First-principles data

| Formula | System | Functional | Remark | Result |
|---|---|---|---|---|
| CoSi2(111) (bare, Si-Co-Si termination) | surface Si atom (bonded to Co, and to O and 2 Cl of the adsorbate; 1.2 Å above the adsorbate-free surface's top heavy atom) beside reacted WOCl4 (split into Cl2OW (on Co and Si), Cl (on Si) and Cl (on Co and Si)), θ = 0.91 nm⁻² | RPBE ΔSCF on r²SCAN+rVV10 geometries | its lab check passed, but had no case like this; other products may be lower | core-level Si 2p3/2 binding energy (from the Fermi level, calibrated to one measured line) 100.97 eV; core-level Si 2p3/2 binding-energy shift (relative to the substrate's own line) 1.48 eV |
| bare α-Al2O3(0001) | Si atom (in C6H16NSi; bonded to 2 H and N, and to 2 O of the surface) of the adsorbed product of the step SiH3* → SiH2* + H* (earlier: SiH3(NiPr2) dissociates at its bond to NiPr2), coverage 0.73 per nm² | r²SCAN ΔSCF on r²SCAN+rVV10 geometries | its lab check passed, but had no case like this; the product may have lower forms | core-level Si 2p3/2 binding energy (from the vacuum level of the adsorbate-free surface, calibrated to one measured line) 106.20 eV |
| bare β-Si3N4(10-10) | surface Si atom (bonded to 3 N; 0.1 Å below the adsorbate-free surface's top heavy atom; one of 2 alike) beside reacted SiH4 (split into SiH3 (on N) and H (on Si)), coverage 0.76 per nm² | HSE06 ΔSCF on r²SCAN+rVV10 geometries | its lab check passed, but had no case like this; other products may be lower | core-level Si 2p3/2 binding energy (from the vacuum level of the adsorbate-free surface, calibrated to one measured line) 108.62 eV; core-level Si 2p3/2 binding-energy shift (relative to the substrate's own line) 1.19 eV |
| α-cristobalite SiO2(101) with 4.9 single silanols per nm² | surface Si atom (bonded to 3 O, and to F of the adsorbate; 0.8 Å below the adsorbate-free surface's top heavy atom) beside adsorbed atomic F, coverage 0.61 per nm² | PBEsol ΔSCF on r²SCAN+rVV10 geometries | its lab check passed, but had no case like this; at best metastable, as a reacted form is lower; a bond of the surface opens | core-level Si 2p3/2 binding energy (from the vacuum level of the adsorbate-free surface, calibrated to one measured line) 108.87 eV; core-level Si 2p3/2 binding-energy shift (relative to the substrate's own line) 0.47 eV |
| bare Si0.5Ge0.5(100), with buckled dimers (p(2×2)) | surface Si atom (bonded to 3 Ge, and to F of the adsorbate; 0.4 Å below the adsorbate-free surface's top heavy atom) beside reacted F2 (split into 2 × F (on Si)), coverage 0.82 per nm² | r²SCAN ΔSCF on r²SCAN+rVV10 geometries | one random arrangement of the alloy; other products may be lower | core-level Si 2p3/2 binding energy (from the vacuum level of the adsorbate-free surface, calibrated to one measured line) 105.04 eV; core-level Si 2p3/2 binding-energy shift (relative to the substrate's own line) 0.83 eV; initial-state part of the Si 2p3/2 shift (relative to the substrate's own line) 0.55 eV; final-state (screening) part of the Si 2p3/2 shift (relative to the substrate's own line) 0.28 eV |
| bare C54-phase TiSi2(001) | surface Si atom (bonded to Si and 4 Ti, and to Hf of the adsorbate; 0.2 Å below the adsorbate-free surface's top heavy atom) beside intact adsorbed HfCp(NMe2)3, θ = 0.64 nm⁻² | r²SCAN ΔSCF on r²SCAN+rVV10 geometries | its lab check passed, but had no case like this; the thin slab distorts; the surface is metastable, as it has a lower form; partly dissociated, with a bond stretched by over 18%; at best metastable, as a reacted form is lower | core-level Si 2p3/2 binding energy (from the Fermi level, calibrated to one measured line) 99.09 eV; core-level Si 2p3/2 binding-energy shift (relative to the substrate's own line) 0.12 eV; initial-state part of the Si 2p3/2 shift (relative to the substrate's own line) 0.14 eV; final-state (screening) part of the Si 2p3/2 shift (relative to the substrate's own line) -0.02 eV |
| bare Si(100), with buckled dimers (p(2×2)) | surface Si atom (bonded to 3 Si, and to Ta of the adsorbate; 0.2 Å below the adsorbate-free surface's top heavy atom) beside reacted Ta(NtBu)(NEt2)3 (split into C12H29N3Ta (on Si) and C4H10N (on Si)), coverage 0.42 per nm² | HSE06 ΔSCF on r²SCAN+rVV10 geometries | its lab check passed, but had no case like this; other products may be lower | core-level Si 2p3/2 binding energy (from the vacuum level of the adsorbate-free surface, calibrated to one measured line) 104.50 eV; core-level Si 2p3/2 binding-energy shift (relative to the substrate's own line) 0.21 eV |
| clean 4H-SiC(11-20) surface | surface Si atom (bonded to 3 C, and to O of the adsorbate; 0.1 Å below the adsorbate-free surface's top heavy atom) beside intact adsorbed MeOH, θ = 0.93 nm⁻² | r²SCAN ΔSCF on r²SCAN+rVV10 geometries | at best metastable, as a reacted form is lower | core-level Si 2p3/2 binding energy (from the vacuum level of the adsorbate-free surface, calibrated to one measured line) 105.74 eV; core-level Si 2p3/2 binding-energy shift (relative to the substrate's own line) 0.21 eV; initial-state part of the Si 2p3/2 shift (relative to the substrate's own line) -0.04 eV; final-state (screening) part of the Si 2p3/2 shift (relative to the substrate's own line) 0.25 eV |
| hydroxylated monoclinic HfO2 (-111) facet with 2.3 terminal OH and 2.3 μ-OH groups per nm² | Si atom (in CH3Cl2Si; bonded to C and 2 Cl, and to O of the surface) of reacted SiMeCl3 (split into CH3Cl2Si (on Hf and O) and Cl (on Hf)), θ = 0.76 nm⁻² | PBEsol ΔSCF on r²SCAN+rVV10 geometries | its lab check passed, but had no case like this; other products may be lower | core-level Si 2p3/2 binding energy (from the vacuum level of the adsorbate-free surface, calibrated to one measured line) 107.37 eV |